Calculated properties

## NH-terminated TiN(111) (1 ML of NH on the sites of the next N layer), surface N atom (bonded to 3 Ti, and to Ti of the adsorbate; 0.1 Å above the adsorbate-free surface's top heavy atom) beside the adsorbed product of the step N-H* + Ti(OiPr)4 → N-Ti(OiPr)3* + iPrOH, surface concentration Γ = 1.08 nm⁻²
r2SCAN ΔSCF on r2SCAN+rVV10 geometries results
remark: its lab check passed, but had no case like this; an idealized termination; the product may have lower forms
N 1s BE shift from the substrate line (initial-state part only): -1.13 eV

## clean Ir(111) surface, N atom (in C8H24N4Ta; bonded to 2 C and Ta; one of 2 alike) of the adsorbed product of the step Ta(NMe2)5 → Ta(NMe2)4* + NMe2*, surface concentration Γ = 0.98 nm⁻²
r2SCAN ΔSCF on r2SCAN+rVV10 geometries results
remark: not checked against measurements; the product may have lower forms
initial-state part of the N 1s shift (relative to N bonded to 2 C and Ta in gaseous Ta(NMe2)5, a mean over 5 such atoms, after adding the adsorbate-free surface's work function): 2.36 eV